Calculated properties

orthorhombic Y5SbBi4 (100) (#71), slab thickness = 4.4 Å / GGA-PBEsol / CBM depth below vacuum 3.8 eV
LaSbP2 (Cm), (010) surface, 4.0 Å film / HLE17 / CBM depth below vacuum 5.7 eV
tetragonal Pb5SSe2Te2 (110) (#107), slab thickness = 8.8 Å / HISS / CBM depth below vacuum 3.6 eV
triclinic HfZr2S3Te3 (#1), isolated sheet, number of layers: 1 / rVV10 / CBM depth below vacuum 5.1 eV
rhombohedral uranium difluoride dioxide (UO2F2) (#166), isolated sheet, 4-layer / HSE06+D3(BJ) / CBM depth below vacuum 5.3 eV
orthorhombic BiInSe3 (100) (#62), slab thickness = 9.8 Å / HSE / CBM depth below vacuum 5.1 eV
WMo2Se3Te3, neutral antisite Se on the Te sublattice (Se_Te) (next to 2 Mo and 1 W) in a sheet, 27-atom supercell / LDA (remark: doubtful) / CBM depth below vacuum 3.9 eV
monoclinic Ca4PBr5 (010) (#12), slab thickness = 8.3 Å / GGA-PBEsol / CBM depth below vacuum 2.4 eV
monoclinic Sn2SSe3 (#8), isolated sheet, number of layers: 1 / r2SCAN+D3(BJ) (remark: doubtful) / CBM depth below vacuum 5.2 eV
monoclinic TaMoReSe6 (#8), isolated sheet, number of layers: 1 / BEEF-vdW / CBM depth below vacuum 4.4 eV
monoclinic Sc4TiO4Se4 (100) (#12), slab thickness = 19.7 Å / HSE (remark: doubtful) / CBM depth below vacuum 3.8 eV
monoclinic CdGa2GeO6 (001) (#15), slab thickness = 7.9 Å / PBEsol+D3(BJ) / CBM depth below vacuum 5.6 eV
trigonal Y3C2 (11-20) (#164), slab thickness = 7.2 Å / GGA-PBEsol / CBM depth below vacuum 2.3 eV
monoclinic La2NSeF (110) (#12), slab thickness = 7.6 Å / GGA-PBEsol (remark: doubtful: the cells may differ in a second way, such as a distortion that only some of them made, so their differences needn't come from the stated change) / CBM depth below vacuum 1.7 eV
tetragonal Rb2CdF4 (001) (#139), slab thickness = 13.8 Å / LDA+SOC / CBM depth below vacuum 2.3 eV
monoclinic Hf3Ti2S4Se6 (#8), isolated sheet, 2-layer / rVV10 / CBM depth below vacuum 5.5 eV